[r2SCAN ΔSCF on r2SCAN+rVV10 geometries] non-crystalline SiO2 carrying 4.1 Si-CH3 terminations per nm² of surface, C atom (in a molecule with no bond to the surface; bonded to 2 O and C) of intact adsorbed CF3COOH, adsorbate coverage of 0.69 per nm² (remark: not checked against measurements; one small patch, and a learned potential made the glass): ΔBE_initial-state(C 1s) vs. C bonded to 2 O and C in CF3COOH(g) = -0.59 eV
[PBEsol on rescaled r2SCAN geometries] Ru2Si [Pnma], freestanding [001]-oriented nanowire, 0.45 nm in diameter,, 9 atoms per unit cell, composition Ru6Si3 (remark: not checked against measurements; partly reconstructed from the ideal cut): excess energy with respect to bulk at 0 K = 2.084 eV/atom, excess energy per unit nominal surface area at 0 K = 2.90 J/m^2
[scalar-relativistic r2SCAN] Tc–Tc pair (neutral atoms, isolated), in the lowest electronic state located: highest occupied orbital eigenvalue εH at 0.3 Å = -4.86 eV, highest occupied orbital eigenvalue εH at 0.35 Å = -3.51 eV, highest occupied orbital eigenvalue εH at 0.4 Å = -2.65 eV, highest occupied orbital eigenvalue εH at 0.45 Å = -3.75 eV, highest occupied orbital eigenvalue εH at 0.5 Å = -4.61 eV, highest occupied orbital eigenvalue εH at 0.6 Å = -3.91 eV
[ωB97M-V/SMD//B3LYP-D4 with no outer waters and a literature proton hydration energy] reaction [Cd(H2PO4)(H2O)5]⁺(aq) ⇌ [Cd(HPO4)(H2O)5](aq) + H⁺(aq), ligand, in any protonation state: phosphate (remark: this method missed its lab check; the method's mean absolute error on like measurements is 4.1 log units): pKa (25 °C) = 5.6, standard Gibbs free energy of reaction at 25 °C = 31.8 kJ/mol
[r2SCAN+rVV10] rock salt Al0.67Sc0.33N with Ca on 2.08% of the cation sites and O on 2.08% of the anion sites, stress-free, one quasi-random Al31Sc16CaN47O cell: average Bader charge of Al = 2.52 e, average Bader charge of Sc = 1.90 e, average Bader charge of Ca = 1.39 e, average Bader charge of N = -2.30 e, average Bader charge of O = -1.60 e
[rev-vdW-DF2//r2SCAN+rVV10] CF4/m-ZrO2(-111) adsorption system, fluorinated surface with 18.0 fluorine atoms/nm², adsorbed as the whole molecule, 0.75 per square nanometre (remark: not checked against measurements; the surface is metastable, as it has a lower form): E_slab+ads − E_slab − E_ads,free = -0.18 eV
[harmonic transition-state theory on optB88-vdW//rev-vdW-DF2] the reaction CH2N* → HCN* + H* on N/Ti-terminated TiN(100) (remark: the same calculation in rev-vdW-DF2 missed its lab check on barriers): decadic logarithm of the forward rate coefficient in s⁻¹ at 200 °C = 3.8, decadic logarithm of the forward rate coefficient in s⁻¹ at 300 °C = 5.3, decadic logarithm of the forward rate coefficient in s⁻¹ at 400 °C = 6.4, log10 of the reverse reaction rate per site in s⁻¹ at unit coverages and 300 °C = 13.1
[DFT (r2SCAN)] β-Si3N4 [P63/m], C on Si's site next to interstitial H, charge -1: net Bader charge of one silicon atom located 3.8 Å from the centre of the defect = 3.08 e, net Bader charge of one silicon atom located 3.9 Å from the centre of the defect = 3.07 e, net Bader charge of one nitrogen atom located 3.9 Å from the centre of the defect = -2.31 e, net Bader charge of one nitrogen atom located 4.0 Å from the centre of the defect = -2.32 e, net Bader charge of one silicon atom located 4.0 Å from the centre of the defect = 3.07 e, net Bader charge of one nitrogen atom located 4.3 Å from the centre of the defect = -2.32 e
[DD-PBE0] self-trapped holes (a peroxide at charge +2) in amorphous In-Ga-Zn oxide (In:Ga:Zn = 1:3:6), on atoms within a few Å of an O site at the top of the valence band, originally bonded to Zn at 1.96 Å, Zn at 1.96 Å, Zn at 2.02 Å, Zn at 2.04 Å (remark: a learned potential made the glass; not checked against measurements, and a related check on crystals missed; one site in one model): Ec − ε(0/2+) = 2.17 eV, ε(0/2+) − Ev = 1.42 eV
[DFT (r2SCAN)] ruthenium [P63/mmc], B hopping between interstitial positions, highest TS for [001] diffusion, B–Ru coordination number 3: B Bader charge = 0.70 e, B Bader volume = 4.9 Å3
[RPBE//r2SCAN+rVV10] clean Si0.5Ge0.5(001)-2×1, strained to the lattice of Si (−2.0%), reaction P (adatom) + Si (top layer) → P (top layer) + Si (adatom) (an adatom's exchange into the top layer), 2.36 nm² cell (remark: not checked against measurements; one random arrangement of the alloy): E_rxn = 0.00 eV, reaction energy to the product, at the best site found = -0.13 eV
[ωB97X-D3(BJ)] gaseous Al(EtCp)⁺, doublet, cation of: (ethylcyclopentadienyl)aluminium: Hirshfeld atomic charge of Al = 0.60 e, sum of Hirshfeld atomic charges over the ethylcyclopentadienyl ligand = 0.40 e, Hirshfeld spin density on Al = 0.86, Hirshfeld spin population on the ethylcyclopentadienyl ligand = 0.14
[DFT (r2SCAN)] β-gallium oxide, C-Cl pair (CO–ClO), defect charge +1, O site with CN = 3, host d(O–Ga) = 1.84–1.94 Å: net Bader charge of one gallium atom located 1.4 Å from the centre of the defect = 1.75 e, net Bader charge of one oxygen atom located 2.3 Å from the centre of the defect = -1.30 e, net Bader charge of one gallium atom located 2.3 Å from the centre of the defect = 1.72 e, net Bader charge of one gallium atom located 2.6 Å from the centre of the defect = 1.96 e, net Bader charge of one oxygen atom located 2.8 Å from the centre of the defect = -1.28 e, net Bader charge of one oxygen atom located 2.9 Å from the centre of the defect = -1.30 e
[DFT (r2SCAN)] In-Ga-Zn oxide (amorphous, 3:1:1 metal atomic ratio), In atom (neighbours O at 2.08, 2.12, 2.17, 2.17 and 2.18 Å; nearest metal In at 3.24 Å; 2.22 Å from the defect) at an O vacancy (charge +2; the missing O was bonded to 2 In and 1 Ga; nearest metals Ga at 1.9 Å, In at 2.2 Å, In at 2.2 Å, In at 3.4 Å and In at 3.8 Å) (remark: not checked against measurements; a learned potential made the glass; includes a lasting rearrangement of the glass; without the cell's charged background, about 0.2 eV higher per unit of positive charge; with the core hole its sign may differ): In 1s binding energy shift without final-state effects, relative to the In average in the defect-free film = 0.23 eV, In 1s binding energy shift in the initial-state approximation, relative to the same atom without the defect = 0.78 eV
[harmonic transition-state theory on RPBE//rev-vdW-DF2] the reaction cyclo[C(CH2CH3)CH2CH2CHCH]* → EtCpH* + H* on Ru/Si-terminated CsCl-type RuSi(110), EtCpH: 1-ethylcyclopentadiene: decadic logarithm of the forward rate coefficient in s⁻¹ at 200 °C = 6.3, decadic logarithm of the forward rate coefficient in s⁻¹ at 300 °C = 7.5, decadic logarithm of the forward rate coefficient in s⁻¹ at 400 °C = 8.4, log10 of the reverse reaction rate per site in s⁻¹ at unit coverages and 300 °C = 7.0
[PBEsol + Landauer transport] N at the Σ5 (310)[001] symmetric tilt grain boundary in fcc Cu, interstitial, 4.95 solute atoms per nm² (remark: the same calculation in r2SCAN missed its lab check on pure metals' clean boundaries; may not be converged): ΔRA relative to the clean boundary = 0.76 fΩ m², area-normalized resistance = 0.911 fΩ m², average electron reflection coefficient = 51.1 %, Landauer conductance per unit area = 0.5609 ×10¹⁵ S/m²
[TASK on r2SCAN+rVV10 geometries] arsenic-doped 2H-MoSe2 (P63/mmc) at a doping level of 5.0×10²⁰ atoms/cm³ (1.56% Se-site substitution), layered bulk crystal, periodic neutral dopants, pristine r2SCAN+rVV10 cell, no SOC (remark: not checked against measurements; the sampled k-points may miss some valleys): hole Fermi energy (Ev − EF) with the acceptors replaced by host atoms and their holes compensated by jellium = 0.253 eV
[RPBE on rescaled r2SCAN geometries] aluminum [Fm-3m], Mo_Al-O_i pair, 108-site cell, 2.19 Å separation, no common host neighbours, O with 3 Al neighbours (remark: not checked against measurements; takes r2SCAN's k-mesh correction, which is too large for this functional): binding energy (positive for attraction) = -0.615 eV
[r2SCAN with semicore states] In-Ga-Zn oxide (amorphous, 2:3:1 metal atomic ratio), O atom (bonded to 2 In and 1 Ga at 1.81 to 2.16 Å), defect-free, melt-quenched sample 2 (remark: such values missed their lab check; a learned potential made the glass): ¹⁷O quadrupole coupling C_Q (eQV_zz/h) = 4.23 MHz
[DFT (r2SCAN)] In-Ga-Zn oxide (amorphous, 2:1:2 metal atomic ratio), O atom (bonded to 2 In, 1 Ga and 1 Zn; to 3 In and 1 Ga without the defect; 3.30 Å from the defect) at an O vacancy holding one H (charge -1; as H on metal; the missing O was bonded to 1 In, 1 Ga and 2 Zn; nearest metals Ga at 1.5 Å, In at 1.9 Å, Zn at 2.2 Å, In at 3.0 Å and In at 3.6 Å) (remark: not checked against measurements; a learned potential made the glass; metals trap two of the electrons, and in HSE06 such forms are almost never as stable as charge +1; without the cell's charged background, about 0.2 eV higher per unit of positive charge; with the core hole its sign may differ): O 1s binding energy shift without final-state effects, relative to the O average in the defect-free film = -0.28 eV, O 1s binding energy shift in the initial-state approximation, relative to the same atom without the defect = -0.14 eV
[r2SCAN+rVV10//rev-vdW-DF2] CH3CHOH* → CH3CHO* + H* on Mo(110) (remark: not checked against measurements): reaction energy E_rxn, non-interacting separate adsorbates = -1.38 eV
[RPBE//rev-vdW-DF2] N2 adsorbed on Si-terminated CoSi2(111) (remark: the same calculation in rev-vdW-DF2 missed its lab check): chemisorption or physisorption energy (negative if bound) = 0.04 eV, formation energy (reference species: NH3(g), H2(g)) = 1.65 eV
[RPBE//rev-vdW-DF2] reaction COH* → OH* + C* on N-terminated ε-TaN(10-11) (remark: not checked against measurements): reaction energy E_rxn, non-interacting separate adsorbates = -1.12 eV
[hybrid DFT (HSE06)] oxygen vacancy in amorphous In–Ga–Zn–O (In:Ga:Zn = 1:2:1), O site coordinated to 3 Ga, mean of 3 sites (remark: a learned potential made the glass; not checked against measurements; the RPA puts such levels lower in energy): Ec − ε(0/2+) = 0.30 eV, energy separation EC − ET for the +2/0 transition, each charge state having made any downhill hop = -0.05 eV, E_CBM − E(+2/0) with both charge states at the same site = 0.30 eV